First-principles data

Task: estimate the HSE06 on r2SCAN geometries result for a Ga atom (bonded to 5 O; 3.67 Å from the defect) at interstitial H (charge -1; as a hydroxyl; nearest metals Ga at 2.5 Å, Ga at 2.5 Å, Ga at 2.7 Å, Ga at 3.0 Å and Ga at 3.1 Å) in a-InGaO (In:Ga = 1:5) (remark: such values missed their lab check; a learned potential made the glass; metals trap two of the electrons, and in HSE06 such forms are almost never as stable as charge +1; includes a lasting rearrangement of the glass).
Answer: nuclear quadrupole coupling constant C_Q of ⁷¹Ga 27.0 MHz

Task: estimate the DFT (r2SCAN) result for a Ga atom (with a share of the trapped electrons; neighbours O at 1.86, 1.89 and 1.91 Å; nearest metal Ga at 2.57 Å; 1.57 Å from the defect) at an O vacancy (charge 0; the missing O was bonded to 2 Ga and 1 Zn; nearest metals Ga at 1.4 Å, Ga at 1.6 Å, Zn at 2.2 Å, Ga at 3.3 Å and In at 3.3 Å) in low-density amorphous InGaZnO4 (5.24 g/cm³) (remark: such values missed their lab check; a learned potential made the glass; the sign means little, as η is near 1).
Answer: nuclear quadrupole coupling constant C_Q of ⁷¹Ga -17.8 MHz and EFG tensor asymmetry 0.94